PET-OMat-S (machine-learned potential) predicts that C3Si5 (space group #35) has an average volume per atom of 13 Å^3/atom.

DFT (PBE) gives HfZrO4 (space group #7) (+3% equibiaxial strain in (001)) a hole effective mass (harmonic mean over directions) of 2.362 m_0, a strain energy of 23.53 meV per atom and an average in-plane stress (σxx + σyy)/2 (tensile > 0) of 10.43 GPa.